Calculated properties

LAK on r2SCAN geometries predicts that an O atom (bonded to 1 In, 1 Ga and 1 Zn; 3.24 Å from the defect) at an O vacancy (charge 0; the missing O was bonded to 1 In, 1 Ga and 1 Zn; nearest metals Ga at 1.4 Å, Zn at 1.8 Å, In at 2.2 Å, Zn at 3.0 Å and In at 3.5 Å) in amorphous InGaZnO₄ with a low mass density of 5.24 g cm⁻³ (remark: such values missed their lab check; a learned potential made the glass) has a ¹⁷O QCC (C_Q) of 4.69 MHz.